Simulation summary

Q: What does r²SCAN+rVV10 give for ZnAl2S4(110) with a Rh(111) overlayer?
A: The minimum interfacial distance is 2.18 Å and the dipole potential step across the interface is 0.18 eV.

Task: estimate the HSE06 + spin-orbit coupling result for AlAs0.875P0.125/AlAs0.6875P0.3125 on GaAs(001).
Answer: electron barrier from AlAs0.875P0.125 into AlAs0.6875P0.3125 -0.106 eV, hole barrier from AlAs0.875P0.125 into AlAs0.6875P0.3125 0.062 eV, computed Eg(AlAs0.875P0.125) 1.974 eV and computed Eg(AlAs0.6875P0.3125) 1.930 eV